* a 4-atom Sb cluster on α-cristobalite SiO2(101) with 2.4 OSiMe3 and 2.4 OH per nm², lowest form found, unreacted with the surface: rev-vdW-DF2 (remark: the same calculation in r2SCAN+rVV10 missed its lab check; an atom lies within the surface; may include a change of the surface itself; includes the cost of raising sunken adatoms to the surface; includes a change of depth between the clusters) energy to remove one atom from the cluster as an isolated adatom 3.75 eV